B-doped zinc-blende Al₀.₆₇Sc₀.₃₃N (2.08% of cations replaced), stress-free, one quasi-random Al31Sc16BN48 cell / r²SCAN+rVV10 (remark: not checked against measurements) / a: 4.515 Å
perovskite-type CaTiO₃ in which hafnium replaces 7 of the titanium atoms in 8 formula units, one quasi-random cell, stress-free, space group P-1, pseudocubic axes a ≤ b ≤ c / GGA-PBEsol (remark: not checked against measurements) / lattice constant a: 3.949 Å / unit-cell edge length b: 3.957 Å / lattice parameter c: 3.959 Å / formula unit volume Vfu: 61.83 Å^3 / avg. ∠M–X–M (X = anion linking MX₆ octahedra): 146.6 deg / largest departure of a unit-cell angle from 90°: 1.9 deg
AlN:In (16.7 cat%), layered hexagonal structure with the layers fixed flat, clamped to the wurtzite phase's (0001) plane at 0% biaxial strain, one quasi-random Al40In8N48 cell / r²SCAN (remark: not checked against measurements) / a: 3.177 Å / lattice constant c: 4.688 Å
wurtzite Zn0.67Mg0.33O with Se on 2.08% of the anion sites, stress-free, one quasi-random Zn32Mg16O47Se cell / GGA-PBEsol (remark: not checked against measurements) / a: 3.260 Å / lattice constant c: 5.199 Å
wurtzite AlN with 16.7% Er on the cation sublattice, stress-free, one quasi-random Al40Er8N48 cell / HSE (remark: not checked against measurements) / a: 3.222 Å / lattice constant c: 5.065 Å
(Al + F)-doped rutile TiO₂ (8-f.u. cell, 1 Ti replaced with Al, 1 O replaced with F), lowest arrangement found, (110) film at -2% biaxial strain, space group Cm, the ideal rutile cell's axes a ≤ b / r²SCAN+rVV10 (remark: not checked against measurements) / lattice constant a: 4.556 Å / unit-cell edge length b: 4.556 Å / lattice parameter c: 2.884 Å / formula unit volume Vfu: 29.90 Å^3 / largest departure of a unit-cell angle from 90°: 2.7 deg
oxygen-deficient Al-doped rutile TiO₂ (2 Ti-site Al and 1 O vacancy in 8 f.u.), lowest arrangement found, (110) film at 0% biaxial strain, space group Cm, the ideal rutile cell's axes a ≤ b / GGA-PBEsol (remark: not checked against measurements) / lattice constant a: 4.549 Å / unit-cell edge length b: 4.549 Å / lattice parameter c: 2.948 Å / formula unit volume Vfu: 30.48 Å^3 / largest departure of a unit-cell angle from 90°: 1.9 deg
wurtzite Al₀.₆₇Sc₀.₃₃N with 8.33% Ga on the cation sublattice, (0001) film at 0% biaxial strain, one quasi-random Al28Sc16Ga4N48 cell / GGA-PBEsol (remark: not checked against measurements) / a: 3.271 Å / lattice constant c: 5.006 Å
BaTiO₃ perovskite (1 Ti_Ba + 1 Ba vacancy per 8 f.u.), lowest arrangement found, stress-free, space group Pm, pseudocubic axes a ≤ b ≤ c / r²SCAN+rVV10 (remark: not checked against measurements) / lattice constant a: 3.862 Å / unit-cell edge length b: 3.872 Å / lattice parameter c: 4.335 Å / formula unit volume Vfu: 64.81 Å^3 / avg. ∠M–X–M (X = anion linking MX₆ octahedra): 160.8 deg / largest departure of a unit-cell angle from 90°: 1.5 deg
rutile (001) TiO₂/HfO₂ SL, 1 and 3 cation planes in turn, stress-free, space group Cmmm, the ideal rutile cell's axes a ≤ b / r²SCAN+rVV10 (remark: not checked against measurements) / lattice constant a: 4.762 Å / unit-cell edge length b: 4.762 Å / lattice parameter c: 3.154 Å / formula unit volume Vfu: 35.76 Å^3 / largest departure of a unit-cell angle from 90°: 0.1 deg
wurtzite AlN co-doped with Zn (8.33% of cation sites) and Zr (8.33% of cation sites), (0001) film at -1% biaxial strain, one quasi-random Al40Zn4Zr4N48 cell / r²SCAN (remark: not checked against measurements) / a: 3.137 Å / lattice constant c: 5.055 Å
perovskite SrTiO3 with 1 C for Ti in 8 formula units, stress-free, space group P1, pseudocubic axes a ≤ b ≤ c / DFT-LDA (remark: not checked against measurements) / lattice constant a: 3.855 Å / unit-cell edge length b: 3.865 Å / lattice parameter c: 3.867 Å / formula unit volume Vfu: 57.61 Å^3 / avg. ∠M–X–M (X = anion linking MX₆ octahedra): 166.7 deg / largest departure of a unit-cell angle from 90°: 0.8 deg
perovskite-structured SrTiO₃ with 1 vacancy on the Sr sublattice and 1 on the O sublattice per 8 f.u., lowest arrangement found, stress-free, space group Amm2, pseudocubic axes a ≤ b ≤ c / DFT-LDA (remark: not checked against measurements) / lattice constant a: 3.846 Å / unit-cell edge length b: 3.846 Å / lattice parameter c: 3.850 Å / formula unit volume Vfu: 56.95 Å^3 / avg. ∠M–X–M (X = anion linking MX₆ octahedra): 169.7 deg
layered hexagonal (held flat) GaN with Y on 33.3% of the cation sites, clamped to the wurtzite phase's (0001) plane at +2% biaxial strain, one quasi-random Ga32Y16N48 cell / GGA-PBEsol (remark: not checked against measurements) / a: 3.465 Å / lattice constant c: 4.930 Å
wurtzite Ga₀.₇₅Sc₀.₂₅N with 16.7% B on the cation sublattice, stress-free, one quasi-random Ga28Sc12B8N48 cell / DFT-LDA (remark: not checked against measurements) / a: 3.147 Å / lattice constant c: 4.991 Å
anatase-phase TiO₂ in which silicon replaces 2 of the titanium atoms in 8 formula units, one quasi-random cell, stress-free, space group C2/m, the ideal anatase cell's axes a ≤ b / r²SCAN+rVV10 (remark: not checked against measurements) / lattice constant a: 3.697 Å / unit-cell edge length b: 3.697 Å / lattice parameter c: 9.302 Å / formula unit volume Vfu: 31.78 Å^3 / largest departure of a unit-cell angle from 90°: 0.2 deg
TiO₂ in its rutile form, (100) film at +2% biaxial strain, space group Pnn2, the ideal rutile cell's axes / r²SCAN+rVV10 (remark: not checked against measurements) / lattice constant a: 4.478 Å / unit-cell edge length b: 4.676 Å / lattice parameter c: 3.010 Å / formula unit volume Vfu: 31.51 Å^3
anatase-phase TiO₂ in which silicon replaces 1 of the titanium atoms in 16 formula units, stress-free, space group P-4m2, the ideal anatase cell's axes a ≤ b / r²SCAN+rVV10 (remark: not checked against measurements) / lattice constant a: 3.754 Å / unit-cell edge length b: 3.754 Å / lattice parameter c: 9.486 Å / formula unit volume Vfu: 33.43 Å^3
wurtzite AlN co-doped with Ga (8.33% of cation sites) and Lu (8.33% of cation sites), stress-free, one quasi-random Al40Ga4Lu4N48 cell / DFT-LDA (remark: not checked against measurements) / a: 3.141 Å / lattice constant c: 5.006 Å
Ti-alloyed polar Pca2₁ HfO₂ with Ti on 6.25% of cation sites, (111) film at -3% biaxial strain, one quasi-random Hf30Ti2O64 cell / r²SCAN+rVV10 (remark: not checked against measurements) / a: 5.151 Å / cell parameter b: 4.945 Å / lattice constant c: 4.978 Å
wurtzite AlN with Mg on 16.7% of the cation sites and Zr on 16.7% of the cation sites, (0001) film at 0% biaxial strain, one quasi-random Al32Mg8Zr8N48 cell / r²SCAN+rVV10 (remark: not checked against measurements) / a: 3.243 Å / lattice constant c: 5.039 Å
Ce-alloyed polar Pca2₁ Hf₀.₂₅Zr₀.₇₅O₂ with Ce on 3.12% of cation sites, stress-free, one quasi-random Zr24Hf7CeO64 cell / HSE (remark: not checked against measurements) / a: 5.272 Å / cell parameter b: 5.065 Å / lattice constant c: 5.091 Å
CoSb₂ (cobalt diantimonide) in Pnnm, axes c < a < b / r²SCAN / lattice constant a: 5.573 Å / cell parameter along the b axis: 6.384 Å / lattice parameter c: 3.391 Å
TiO₂ rutile with mixed substitutional and interstitial Ga doping (3 Ti-site Ga and 1 Ga_i per 12 f.u.), lowest arrangement found, stress-free, space group P1, the ideal rutile cell's axes a ≤ b / r²SCAN+rVV10 (remark: not checked against measurements; the rutile cell can't hold a distortion that may lower it) / lattice constant a: 4.591 Å / unit-cell edge length b: 4.705 Å / lattice parameter c: 2.943 Å / formula unit volume Vfu: 31.79 Å^3 / largest departure of a unit-cell angle from 90°: 0.1 deg